Simulation summary

We ran r2SCAN+rVV10 on BaSn2S3 (Pm) and found that its formation energy is -1.15 eV/atom. We ran r2SCAN on Ni<sub>5</sub>IrGa<sub>6</sub> (C2/m) and found that its interband ε2 (3 eV) is 10 and its interband ε2 (5 eV) is 12.